DFT results

ferroelectric LiNbO3 (R3c), Y on Nb's site / HSE06 hybrid DFT (remark: the host's gap is unsure) / (2−/0) charge transition level above the VBM: 1.53 eV / (2−/0) charge transition level below the CBM: 3.60 eV
MoO₂Br₂* + SiH₃* → MoO₂Br* + SiH₃Br* on Mo/Si-terminated t-MoSi₂(110) / harmonic transition-state theory on RPBE//rev-vdW-DF2 (remark: close to its periodic image, so may depend on the cell's size) / log10 of the forward rate coefficient in s⁻¹ per surface site at 200 °C, for unit coverages of the reactants: 7.0 / log10 of the forward rate coefficient in s⁻¹ per surface site at 300 °C, for unit coverages of the reactants: 8.2 / log10 of the forward rate coefficient in s⁻¹ per surface site at 400 °C, for unit coverages of the reactants: 9.0 / log10 of the reverse reaction rate per site in s⁻¹ at unit coverages and 300 °C: 8.3
rutile TiO2 (P42/mnm), Ru on Ti's site, charge 0, spin 1, about D2h symmetry, nucleus: O with 1 Ru at 1.95 Å and 2 Ti at 1.99 Å, 1.95 Å from the atom with the most spin, mean of 2 alike / PBEsol on HSE06 geometries / isotropic ¹⁷O hyperfine constant A_iso: 0.71 MHz / ¹⁷O dipolar hyperfine coupling T (A∥ = a_iso + 2T): 4.45 MHz / ¹⁷O quadrupole coupling constant: -2.96 MHz / N↑ − N↓ in the atom's Voronoi cell: 0.121 electrons
clean Ir(111) single-crystal surface, ordered monolayer of the alcohol C4H10O (R-OH → RO* + ½ H2, R = butyl), coverage 5.24 molecules nm⁻², 1 per surface cell / optB88-vdW on rev-vdW-DF2 geometries (remark: not checked against measurements; noisy by about 0.05 eV) / work function of the bare surface: 5.77 eV